r²SCAN+rVV10 gives CdNiBr4 in R-3m an electron density-of-states effective mass of 4.98 m₀, a lightest principal electron mass of 1.78 m₀, an effective electron mass m<sub>n</sub>* in the direction of largest mass of 27.77 m₀, a CB to CB+1 separation ΔE at the CBM k-point of 0.36 eV, a density of states effective mass of holes m<sub>dh</sub> of 3.66 m₀ and a hole effective mass in the lightest direction of 1.63 m₀.
DFT-r2SCAN predicts that Ba3ZnNb2O9 in P-3m1 has an electron density-of-states effective mass of 1.16 m₀, a lightest principal electron mass of 1.03 m₀, an effective electron mass m<sub>n</sub>* in the direction of largest mass of 1.78 m₀, a CB to CB+1 separation ΔE at the CBM k-point of 0.16 eV, a density of states effective mass of holes m<sub>dh</sub> of 4.68 m₀ and a hole effective mass in the lightest direction of 1.71 m₀.